Calculated properties

- CuFePt2F12 in P-1, -2.25% [100] uniaxial strain: AM05 largest spin moment on one atom 3.901 μB